With PBEsol, we obtain for SnGe2N4 in Pm a calculated band gap of 0.84 eV.